Simulation summary

## Ga<sub>0.0625</sub>Al<sub>0.9375</sub>Sb/In<sub>0.25</sub>Al<sub>0.0625</sub>Ga<sub>0.6875</sub>As<sub>0.1875</sub>Sb<sub>0.8125</sub> heterojunction, pseudomorphic on InAs(001)
HSE06 + spin-orbit coupling results
ΔE<sub>c</sub> (In0.25Al0.0625Ga0.6875As0.1875Sb0.8125 relative to Ga0.0625Al0.9375Sb): -0.633 eV
ΔE<sub>v</sub> (Ga0.0625Al0.9375Sb relative to In0.25Al0.0625Ga0.6875As0.1875Sb0.8125): -0.330 eV
calculated energy gap of Ga0.0625Al0.9375Sb: 1.387 eV
calculated energy gap of In<sub>0.25</sub>Al<sub>0.0625</sub>Ga<sub>0.6875</sub>As<sub>0.1875</sub>Sb<sub>0.8125</sub>: 0.424 eV

## Li as an interstitial at the interface of Ge on Si(001), 1.69×10¹⁴ per cm²
DFT-r2SCAN results
energy of an interstitial in bulk Si relative to the main interface site: 0.00 eV
ΔE (interface interstitial minus main interface site): 0.00 eV
energy of an interstitial in bulk Ge relative to the main interface site: 0.10 eV

## Sb<sub>2</sub>Te<sub>3</sub>(0001) grown on K<sub>3</sub>AuO(110)
r²SCAN+rVV10 results
work of separation: 0.32 J m⁻²
shortest interfacial contact distance: 3.38 angstrom
interface dipole: 2.27 eV

## Sb on SiGe(001)
DFT-r2SCAN results
interface energy per unit area: 0.63 J m⁻²

## AlSb(110) grown on Ba<sub>2</sub>BiSbO<sub>6</sub>(10-14)
r²SCAN+rVV10 results
work of separation: 1.38 J m⁻²
shortest interfacial contact distance: 1.76 angstrom
interface dipole: 0.84 eV

## P4/mmm K2PtCl4(100) on I222 Ag2BaSnS4(010)
r²SCAN+rVV10 results
work of separation: 0.20 J m⁻²
shortest interfacial contact distance: 3.33 angstrom
interface dipole: -0.70 eV

## YH<sub>2</sub>(111) grown on Rb<sub>2</sub>O(111)
r²SCAN+rVV10 results
remark: this method failed a lab check: work of separation
work of separation: 0.25 J m⁻²

## FeGa<sub>3</sub>(111) grown on KErTe<sub>2</sub>(0001)
r²SCAN+rVV10 results
work of separation: 0.65 J m⁻²
shortest interfacial contact distance: 2.77 angstrom
interface dipole: 3.00 eV

## InP<sub>0.5625</sub>As<sub>0.4375</sub>/In<sub>0.75</sub>Ga<sub>0.25</sub>As<sub>0.5</sub>P<sub>0.5</sub> heterojunction, pseudomorphic on InP(001)
HSE06 + spin-orbit coupling results
ΔE<sub>c</sub> (In0.75Ga0.25As0.5P0.5 relative to InP0.5625As0.4375): 0.021 eV
ΔE<sub>v</sub> (InP0.5625As0.4375 relative to In0.75Ga0.25As0.5P0.5): 0.043 eV
calculated energy gap of InP0.5625As0.4375: 0.896 eV
calculated energy gap of In<sub>0.75</sub>Ga<sub>0.25</sub>As<sub>0.5</sub>P<sub>0.5</sub>: 0.960 eV

## P6/mmm BaAg5(0001) on I4/mmm Sr4As2O(001)
r²SCAN+rVV10 results
remark: this method failed a lab check: work of separation
work of separation: 1.00 J m⁻²

## Ca<sub>2</sub>V<sub>2</sub>O<sub>7</sub>(001) grown on BaAl<sub>2</sub>O<sub>4</sub>(0001)
r²SCAN+rVV10 results
work of separation: 1.59 J m⁻²
shortest interfacial contact distance: 1.81 angstrom
interface dipole: -0.21 eV

## film of TiCu on Si(110)
r²SCAN with HSE06 band edges results
remark: this method failed its lab check
Schottky barrier height for electrons: 0.37 eV
Schottky barrier height for holes: 0.75 eV

## Pnnm NiSb2(010) on I41/amd TiO2(101)
r²SCAN+rVV10 results
remark: this method failed a lab check: work of separation
work of separation: 0.42 J m⁻²

## Mo0.75W0.25Te2 on WS2
r²SCAN+rVV10 with HSE06 band edges results
ΔE<sub>c</sub> (Mo<sub>0.75</sub>W<sub>0.25</sub>Te<sub>2</sub> relative to WS<sub>2</sub>): 0.129 eV

## Zn(0001) on SiGe(110)
r²SCAN+rVV10 with HSE06 band edges results
remark: this method failed a lab check: a barrier's change between two metals on one substrate
Schottky barrier height for electrons: 0.84 eV
Schottky barrier height for holes: 0.17 eV

## LiZn(100) grown on CdTe(100)
r²SCAN+rVV10 results
remark: this method failed a lab check: work of separation
work of separation: 1.33 J m⁻²

## Nb(110) grown on As<sub>2</sub>Te<sub>3</sub>(201)
r²SCAN+rVV10 results
remark: this method failed a lab check: work of separation
work of separation: 2.72 J m⁻²

## C2/m Ni3Sn4(001) on F-43m GaAs(100)
r²SCAN+rVV10 with HSE06 band edges results
remark: this method failed a lab check: a barrier's change between two metals on one substrate
Schottky barrier height for electrons: 1.02 eV
Schottky barrier height for holes: 0.29 eV

## largely disordered NiTa on amorphous Al2O3
r²SCAN with HSE06 band edges results
remark: a learned potential made the glass; doubtful
Schottky barrier height for holes: 4.425 eV

## P21/m HfS3(001) on Pnma K2SO4(010)
r²SCAN+rVV10 with HSE06 band edges results
ΔE<sub>v</sub> (HfS<sub>3</sub> relative to K<sub>2</sub>SO<sub>4</sub>): 0.91 eV
ΔE<sub>c</sub> (HfS<sub>3</sub> relative to K<sub>2</sub>SO<sub>4</sub>): -4.74 eV

## hexagonal Si<sub>3</sub>N<sub>4</sub>(0001)/SrUO<sub>4</sub>(01-12) heterointerface
r²SCAN+rVV10 with HSE06 band edges results
ΔE<sub>v</sub> (Si<sub>3</sub>N<sub>4</sub> relative to SrUO<sub>4</sub>): 2.04 eV
ΔE<sub>c</sub> (Si<sub>3</sub>N<sub>4</sub> relative to SrUO<sub>4</sub>): 4.47 eV

## PrSF(001) grown on AlInAs<sub>2</sub>(100) [zincblende (110)]
r²SCAN+rVV10 results
work of separation: 0.95 J m⁻²
shortest interfacial contact distance: 2.37 angstrom
interface dipole: -0.73 eV

## YVO<sub>4</sub>(100)/SrCuAs(0001) heterointerface
r²SCAN+rVV10 with HSE06 band edges results
ΔE<sub>v</sub> (YVO<sub>4</sub> relative to SrCuAs): -4.30 eV
ΔE<sub>c</sub> (YVO<sub>4</sub> relative to SrCuAs): -0.37 eV

## film of PdGa<sub>5</sub> on CdS(0001)
r²SCAN with HSE06 band edges results
remark: this method failed its lab check
Schottky barrier height for electrons: 0.30 eV
Schottky barrier height for holes: 1.87 eV

## BiNb on amorphous HfO2
DFT-r2SCAN results
remark: a learned potential made the glass; this method failed a lab check: effective work function on HfO₂
WF_eff: 4.370 eV

## LaPO<sub>4</sub>(001)/Ta(110) interface
r²SCAN+rVV10 with HSE06 band edges results
Schottky barrier height for electrons: 2.58 eV

## TlSbTe<sub>2</sub>(10-14) grown on PrOCl(001)
r²SCAN+rVV10 results
work of separation: 0.27 J m⁻²
shortest interfacial contact distance: 3.41 angstrom
interface dipole: -0.01 eV

## Cu(111) on LaGaO3(120) (orthorhombic perovskite structure)
r²SCAN+rVV10 results
remark: this method failed a lab check: a work of adhesion's change between two substrates
work of separation: 1.08 J m⁻²
metal–substrate work of adhesion W<sub>a</sub> (not exceeding 2σ_metal): 1.08 J m⁻²
contact angle (CA): 115 deg

## WC(10-10) on NaI(100)
r²SCAN+rVV10 with HSE06 band edges results
remark: this method failed a lab check: a barrier's change between two metals on one substrate
Schottky barrier height for electrons: 3.47 eV
Schottky barrier height for holes: 1.00 eV

## film of Ti<sub>3</sub>Pd<sub>5</sub> on SiGe(110)
r²SCAN with HSE06 band edges results
remark: this method failed its lab check
Schottky barrier height for electrons: 0.63 eV
Schottky barrier height for holes: 0.40 eV

## In<sub>2</sub>Ge<sub>2</sub>O<sub>7</sub>(111) grown on PtS(110)
r²SCAN+rVV10 results
work of separation: 1.11 J m⁻²
shortest interfacial contact distance: 2.06 angstrom
interface dipole: -0.42 eV

## Mg<sub>3</sub>P<sub>2</sub>(110) grown on Bi<sub>2</sub>O<sub>2</sub>Se(103)
r²SCAN+rVV10 results
work of separation: 1.36 J m⁻²
shortest interfacial contact distance: 1.93 angstrom
interface dipole: -0.04 eV